DFT results

| Crystal | System | Method | Remark | C_Q (e²qQ/h) of ¹¹⁵In [MHz] |
|---|---|---|---|---|
| a-InGaZnO (In:Ga:Zn = 3:1:1) | In atom (bonded to 5 O at 2.02 to 2.26 Å), pristine structure from quench run 5 | HSE06 on r²SCAN geometries | such values missed their lab check, which had only other elements; a learned potential made the glass | -255 |